Simulation summary

According to r2SCAN+rVV10, Ge8Rb7Te12Tl (#146) (non-spin-polarized) has a calculated direct band gap of 1.84 eV.
According to DFT-r2SCAN, N5Sc2TaZr (#8) has a calculated direct band gap of 1.43 eV.
According to DFT-r2SCAN, Li2BeGeO4 (I-4) has a calculated direct band gap of 5.39 eV.
According to DFT-r2SCAN, Ag2Zn3O4 (P-42m) has a calculated direct band gap of 0.33 eV.
According to DFT-HSE06, strontium bromide (SrBr2) (#61) has a calculated direct band gap of 5.72 eV.
According to DFT-HSE06, B6Be13C2Si3 (#217) has a calculated direct band gap of 0.94 eV.
According to DFT-HSE06, Ag2Ca2Cs4F11 (#99) has a calculated direct band gap of 2.18 eV, a density of 4.48 g/cm^3 and an energy relative to competing phases of 36 meV/atom.
At the DFT-HSE06 level, CrITe (#92) shows a calculated direct band gap of 0.50 eV.